Calculated properties

- MgGeN2 in R-3m, neutral Mg vacancy, 28-atom cell, from the pure elements: revPBE (remark: doubtful: it includes the strain energy of another functional's geometry) defect formation enthalpy ΔH$_f$ 4.74 eV
- Ca$_6$As$_3$BrCl$_2$ in No. 157: PBEsol conduction-band effective mass 0.30 mₑ
- ordered Ga$_{0.25}$Al$_{0.75}$Sb in No. 160: PBE cell parameter a 4.407 Å, unit cell dimension c 43.10 Å, theoretical density 4.383 g/cm^3, mean nearest-neighbor separation 2.696 Å, shortest nearest-neighbor distance 2.691 Å
- TiPtSe$_4$ in No. 164, rhodium substitutional on platinum (Rh$_\text{Pt}$), sublattice concentration 1/6: r2SCAN+D3(BJ)-ATM (remark: doubtful: it includes the strain energy of another functional's geometry) substitution energy E$_{sub}$ -0.16 eV
- ZnGeSb$_2$ in No. 115, isolated sheet, 2-layer slab: vdW-DF-cx electron work function 4.38 eV
- bcc Fe in Im-3m, (110) surface, 4.0 Å film: PBE net spin moment 2.66 μB/atom
- hcp zirconium(11-20) surface, 8.1-Å-thick slab: MEAM (force field) specific surface energy 2.38 J/m^2; vs experiment: Zr (α (hcp), P63/mmc): mean surface energy 1.9 J/m²
- IrNi$_3$(11-20) surface in No. 166, 6.5-Å-thick slab: r2SCAN+rVV10 (remark: doubtful: it includes the strain energy of another functional's geometry) specific surface energy 2.82 J/m^2
- ordered Hf$_{1.5}$Ti$_{0.5}$N(010) surface in No. 38, 11.2-Å-thick slab: PBEsol electron work function 3.64 eV
- manganese monophosphide, (001) surface slab, ~9 Å thick, outermost P replaced by Sb: RPBE DOS within ~0.2 eV of E$_F$ 0.644 states/eV per atom, spin polarization around the Fermi energy -30.51 %, largest single-site spin moment (m$_{max}$) 2.759 μ_B
- ordered Mg$_{0.5}$Zn$_{0.5}$O(010) surface in No. 59, 4.2-Å-thick slab: revPBE+D3(BJ) ionisation energy 5.12 eV
- ordered AlIn$_{0.5}$Ga$_{0.5}$O$_3$ in No. 146: PBE conduction-band effective mass 0.32 mₑ
- ordered In$_{0.5}$Ga$_{0.5}$Se$_{0.5}$Te$_{0.5}$ in No. 156, phosphorus substitutional on tellurium (P$_\text{Te}$) (next to 3 In), x_P = 25%: PBE+D3(BJ) cell parameter a 4.018 Å, unit cell dimension c 16.38 Å, ⟨d$_{NN}$⟩ (dopant site, 3-fold coordination) 2.507 Å, volume change per atom -3.692 %
- ordered In$_{0.5}$Ga$_{0.5}$N(11-20) surface in No. 160, 8.5-Å-thick slab: HSE06@PBE ionisation energy 6.06 eV
- BiSbI$_6$, isolated sheet: LDA E$_{vac}$ − E$_{CBM}$ 4.06 eV
- YSc$_4$N$_5$ in No. 166, carbon substitutional on nitrogen (C$_\text{N}$) (site 2 of 3), x_C = 6.67%: PBEsol calculated energy gap between occupied and unoccupied states 0.000 eV
- Hf$_2$ZrS$_4$Se$_2$ in No. 12, neutral interstitial zirconium (Zr$_\text{i}$), 27-atom simulation cell, with respect to the elemental phases: rev-vdW-DF2 (remark: doubtful: it includes the strain energy of another functional's geometry) defect formation enthalpy ΔH$_f$ -1.46 eV
- ordered Cd$_{0.5}$Zn$_{0.5}$O in No. 156, aluminum substitutional on zinc (Al$_\text{Zn}$), sublattice concentration 1/9: PBEsol cell parameter a 3.362 Å, unit cell dimension c 5.664 Å, ⟨d$_{NN}$⟩ (dopant site, 4-fold coordination) 1.818 Å, volume change per atom -0.537 %
- WReS$_4$, isolated sheet: PBE DOS within ~0.4 eV of E$_F$ 0.382 states/eV per atom
- Sc$_2$Pb$_4$NbBiO$_{12}$ in No. 25: PBEsol m$_h$* (harmonic average over directions) 0.675 mₑ
- tin(IV) oxide in No. 152: PBE enthalpy of formation -1.33 eV/atom; vs experiment: SnO2 (tetragonal, P42/mnm): formation enthalpy -580.7 kJ/mol (298 K)
- Au$_2$In$_3$Sn in No. 160, neutral vacancy on the gold sublattice (V$_\text{Au}$) (next to 7 In and 1 Sn), periodic cell with 24 atoms: PBEsol DOS within ~0.4 eV of E$_F$ 0.366 states/eV per atom
- CrB-type ZrNi(001) surface, 12.2-Å-thick slab: r2SCAN DOS within ~0.2 eV of E$_F$ 0.761 states/eV per atom
- Ni$_3$Ga$_2$Sb$_2$(001) surface in No. 12, 10.3-Å-thick slab: LDA DOS within ~0.2 eV of E$_F$ 0.434 states/eV per atom
- ordered Sc$_{0.5}$Al$_{0.5}$N(11-20) surface in No. 166, 4.6-Å-thick slab: PET-OMat-S (machine-learned potential) specific surface energy 2.82 J/m^2
- BiCuSeO(100) surface in No. 129, 3.9-Å-thick slab: LDA specific surface energy 0.58 J/m^2
- CoNi$_4$Si$_{10}$ in No. 71: r2SCAN enthalpy of formation -0.39 eV/atom
- ordered Cd$_{0.5}$Hg$_{0.5}$Te$_{0.875}$Se$_{0.125}$ in No. 156: Stillinger-Weber (force field) single-crystal elastic constant C44 16.17 GPa, highest zone-center phonon frequency of the computed cell 222.6 cm^-1, enthalpy of mixing ΔH$_{mix}$ from the P3m1 end members CdHgTe$_2$ and CdHgSe$_2$ -0.248 meV atom⁻¹
- ordered Zn$_{0.5}$Cd$_{0.5}$Sn$_2$O$_3$ in No. 8: HSE06@PBE calculated energy band gap 1.67 eV
- ordered CdS$_{0.5}$Te$_{0.25}$Se$_{0.25}$ in No. 6: PBEsol isotropic shear modulus μ (Hill approximation) 15.93 GPa, VRH-averaged elastic modulus E 43.43 GPa, highest zone-center phonon frequency of the computed cell 273.1 cm^-1, enthalpy of mixing ΔH$_{mix}$ from the Pmn21 end members Cd$_2$SSe and Cd$_2$STe 4.013 meV atom⁻¹, Poisson's ratio (Voigt–Reuss–Hill average) 0.363, polycrystalline P-wave velocity 3.711 km s⁻¹
- L12 trinickel aluminide(111) surface, 6.1-Å-thick slab: PBEsol net spin moment 0.18 μB/atom
- ordered PdCd$_{0.5}$Hg$_{1.5}$Al in No. 6: MACE-MPA-0 (machine-learned potential) bulk elastic modulus 49 GPa